ordered In1.5Al0.5AsBi in No. 156
functional: HISS
calculated band gap: 0.00 eV

Cu2ZnAl2Se5 in No. 8
functional: AM05
reciprocal of the direction-averaged inverse hole effective mass: 0.654 m₀